Crystal	Symmetry	Theory	Result
PtSc6Sb2	P-62m, no. 189	DFT-r2SCAN	Pt local moment 0.11 μB; Sb local moment -0.03 μB
ferroelectric RbH2PO4	Fdd2	r²SCAN shifted to the HSE06 gap	direct absorption onset at α = 1 μm⁻¹ 7.79 eV; calculated absorption onset relative to the band gap 0.64 eV; direct absorption onset at α = 10 μm⁻¹ 8.97 eV; α at 589 nm (direct transitions only) 0.00 per μm; ideal solar cell efficiency η (thickness L = 0.5 μm, direct absorption) 0.0 %